Calculated properties

C7H5NS5 in P-1, #2 / r2SCAN+D3(BJ) / longest S bond length in the first coordination shell: 1.703 Å
C16H16N2S4 in P-1, #2, at 4 GPa / HSE06+D3 / longest S bond length in the first coordination shell: 1.775 Å / volume strain ε_V: -18.42 %
C8H6N2O2S4 in P-1, #2 / HSE06+D3 / longest S bond length in the first coordination shell: 1.743 Å
NbSn2Se2S4 in C2/m, #12, -1.5% biaxial strain in the (001) plane / r2SCAN+D3(BJ) / longest S bond length in the first coordination shell: 2.643 Å / ε_zz (z normal to the (001) plane): 0.750 %
Cs2PdS2 in Cmc21 / HSE06 / longest S bond length in the first coordination shell: 2.394 Å
Ag4Fe2Sn2Se7S in Pm, at 4 GPa / r2SCAN / longest S bond length in the first coordination shell: 2.470 Å / volume strain ε_V: -6.654 %
Pb2S3 in P21/c, #14, at 0.5 GPa / r2SCAN / longest S bond length in the first coordination shell: 3.326 Å / volume strain ε_V: -1.154 %
ScIn2S4 in Imma, #74 / r2SCAN / longest S bond length in the first coordination shell: 2.679 Å
C20H12N4S4 in C2/c, #15, at 2 GPa / r2SCAN+D3(BJ) / longest S bond length in the first coordination shell: 1.733 Å / volume strain ε_V: -10.49 %
wurtz-kesterite Cu2ZnSiS4, -3% biaxial strain in the (001) plane / HSE06 / longest S bond length in the first coordination shell: 2.391 Å / ε_zz (z normal to the (001) plane): 3.059 %
CuS2C2O6F6 in P-1, #2, -0.5% uniaxial strain along [010] / r2SCAN+D3(BJ) / longest S bond length in the first coordination shell: 1.461 Å / mean transverse normal strain: 0.098 %
InGaS3 in Cmc21, -1.2% biaxial strain in the (010) plane / r2SCAN+D3(BJ) / longest S bond length in the first coordination shell: 2.656 Å / ε_zz (z normal to the (010) plane): 1.000 %
AuTaS3 in Cmcm, #63, at 16 GPa / r2SCAN / longest S bond length in the first coordination shell: 2.701 Å / volume strain ε_V: -11.50 %
ordered FeSbSe0.75S0.25 in P1, #1 / r2SCAN / longest S bond length in the first coordination shell: 2.310 Å
ordered In0.5Ga0.5S0.5Se0.5 in Pmn21, #31, -1% biaxial strain in the (001) plane / r2SCAN / longest S bond length in the first coordination shell: 2.556 Å / ε_zz (z normal to the (001) plane): 0.348 %
C7H7NO2S4 in P21/c, #14, at 3 GPa / HSE06+D3 / longest S bond length in the first coordination shell: 1.741 Å / volume strain ε_V: -13.46 %
monoclinic Cu2SiS3, at 2.5 GPa / HSE06 / longest S bond length in the first coordination shell: 2.342 Å / volume strain ε_V: -2.931 %
C12H24N2S2 in P-1, #2, at 1.5 GPa / r2SCAN+D3(BJ) / longest S bond length in the first coordination shell: 1.668 Å / volume strain ε_V: -9.196 %
ordered CdSe0.125S0.375Te0.5 in Pm, #6, at 2 GPa / HSE06 / longest S bond length in the first coordination shell: 2.604 Å / volume strain ε_V: -3.881 %
In5As3S3 in Pmm2, #25, +3.6% biaxial strain in the (010) plane / HSE06 / longest S bond length in the first coordination shell: 2.598 Å / ε_zz (z normal to the (010) plane): -1.438 %
As4SO7 in P-1, at 3 GPa / r2SCAN+D3(BJ) / longest S bond length in the first coordination shell: 2.019 Å / volume strain ε_V: -11.89 %
ordered ZnS0.25Se0.75 in Amm2, #38 / r2SCAN / longest S bond length in the first coordination shell: 2.378 Å
C22H12S4 in P-1, #2, at 2 GPa / HSE06+D3 / longest S bond length in the first coordination shell: 1.737 Å / volume strain ε_V: -11.26 %
ordered Ag2Sn0.5Si0.5S3 in Cm, #8, +4.5% shear strain between [100] and [010] / HSE06 (remark: doubtful: the result may have an error that comes from the set-up or the analysis) / longest S bond length in the first coordination shell: 2.616 Å